Computed values

DFT (r2SCAN) predicts that SrCaLaSbO6 (P-1) has a V/N of 14.6 Å³ per atom.
DFT (r2SCAN) predicts that an isolated Al impurity in orthorhombic palladium monogermanide has a dilute heat of solution of Al of -0.94 eV, a solution enthalpy ΔH_sol of Al at the solid solubility limit of 0.18 eV and an Al solute misfit volume ΔV of -1.9 Å3.
hybrid DFT (HSE06) predicts that InAsTe3 (P21/m) has a computed band gap of 0.10 eV.
r2SCANh predicts that Ca8Ti8Te7SeO48 (P312) has a computed band gap of 3.89 eV.
DFT (r2SCAN) gives a (105) slab of LuNiGe2 (lutetium nickel germanide) (Immm) (remark: on (105), next to Lu and Ni) a DFT-r2SCAN energy of side-by-side H2S dissociation products of -1.32 eV.
r2SCAN+rVV10 gives ordered Sn0.125Ge0.875Te (R3m) a V/N of 27.9 Å³ per atom.
DFT (r2SCAN) predicts that Ba3SrCa2W2O12 (P1) has a theoretical density of 6.48 g/cc, an E_compound − E_competing phases of 8 meV/atom and a cohesion energy of 6.17 eV per atom.
r2SCAN+rVV10 gives a (010) slab of SrSn2O3 (strontium tin oxide) (Pcca) a surface energy γ of 0.08 J/m².
DFT (r2SCAN) gives a (112) slab of Li-Ir-Al compound LiIr4Al3 (I4/mmm) a surface energy γ of 2.65 J/m².
the study of a defect (r2SCAN, against HSE06's band edges) gives interstitial Au in Lu2Zr2O7 (C2/m) an E_form (mid-gap Fermi level, growth conditions favoring the defect) of 2.30 eV and an interstitial E_f at EF = Eg/2 (elemental chemical potential) of 2.30 eV.
r2SCAN, against HSE06's band edges predicts that the Mn_Al defect in ordered Ga0.75Al0.25N (Pm) has a donor ionisation energy (EC − ED) of 2.24 eV, an acceptor CTL w.r.t. VBM of 2.17 eV and a trap depth of the deepest defect level, relative to the nearest band edge of 1.55 eV.
DFT (r2SCAN) gives MgHg2CdTe4 (magnesium mercury cadmium telluride) (I-42m) a theoretical density of 6.22 g/cc, an E_compound − E_competing phases of 10 meV/atom and a cohesion energy of 2.10 eV per atom.
DFT (PBEsol) gives Y8Si11 (yttrium silicide) (Imm2) an enthalpy of formation of -0.84 eV per atom.
DFT (r2SCAN) gives Ti5VCo4 (P4/mmm) a net magnetic moment μ of 0.13 μB/atom.
DFT (r2SCAN) predicts that MgAgAs-type ScAuSn has an enthalpy of formation of -0.85 eV per atom.
r2SCAN+rVV10 predicts that calcio-olivine (calcium orthosilicate) has an elongation of the equilibrium crystal shape of 1.06, a flatness of the Wulff construction of 1.063, a largest {hkl} Wulff area fraction of 26 %, an average surface energy of the equilibrium crystal shape of 1.31 J/m², a formation energy E_f of 5 nm NPs of -3.232 eV per atom and a degree of sphericity of the equilibrium crystal habit of 0.95.
DFT (r2SCAN) predicts that a (100) slab of Mg26CdSe27 (magnesium cadmium selenide) (Fm-3m) has an ionization potential (IP) of 5.51 eV.
hybrid DFT (HSE06) predicts that BaZn2(AsO4)2 (P2_1/c) has a computed band gap of 4.92 eV.
RPBE predicts that a (11-21) slab of Pt-Cd-In compound PtCd2In (P6_3/mmc) has an E_vac − EF of 3.94 eV.
DFT (r2SCAN) predicts that AgMg2AlS4 (I-42m) has an enthalpy of formation of -1.29 eV per atom.
DFT (r2SCAN) gives ordered HgSe0.25S0.75 (P-43m) a theoretical density of 7.55 g/cc, an E_compound − E_competing phases of 28 meV/atom, a cohesion energy of 1.87 eV per atom and an electronic density of states at the Fermi level N(EF) of 0.00 per eV per atom.
DFT (r2SCAN) gives a (2-15) slab of HgCd7Al8Sb8Te8 (P1) a surface energy γ of 0.41 J/m².
DFT (r2SCAN) predicts that the Y-Ir-Al compound Y2Ir3Al5 (Ibam) has a V/N of 17.8 Å³ per atom.
DFT (r2SCAN) predicts that Y7Al24NbO48 (yttrium aluminum niobium oxide) (P1) has an enthalpy of formation of -3.38 eV per atom.
r2SCAN+rVV10 gives the neutral V_Ga defect in Y6GaSe4S (C2/m) (in the gallium-rich limit) a formation energy of 2.57 eV.
DFT (r2SCAN) predicts that a (100) slab of Ba2ZrSnO6 (barium zirconium tin oxide) (Fm-3m) has a surface energy γ of 1.21 J/m².
DFT (r2SCAN) gives Sr2YTaO6 (I4/m) an elongation of the equilibrium crystal shape of 1.104, a flatness of the Wulff construction of 1, a largest {hkl} Wulff area fraction of 31 %, an average surface energy of the equilibrium crystal shape of 1.26 J/m², a formation energy E_f of 5 nm NPs of -3.311 eV per atom and a degree of sphericity of the equilibrium crystal habit of 0.93.
DFT (r2SCAN) gives the Ho-Zn-In compound Ho5ZnIn4 (P4/mmm) a bulk elastic modulus of 66 GPa.
DFT (r2SCAN) predicts that CdZn3S4 (I-42m) has a modulus of rigidity of 29 GPa and a Young's modulus of 78 GPa.
DFT (r2SCAN) gives Mn2Ag3 (P4/m) a net magnetic moment μ of 0.00 μB/atom.
DFT (r2SCAN) predicts that a (0001) slab of rosiaite-type strontium metaantimonate has an ionization potential (IP) of 4.98 eV.
DFT (r2SCAN) gives scheelite thorium orthogermanate a theoretical density of 7.99 g/cc, an E_compound − E_competing phases of -8 meV/atom and a cohesion energy of 6.54 eV per atom. Experimentally, it has a density of 8.05 g/cm³ (scheelite (α), X-ray density).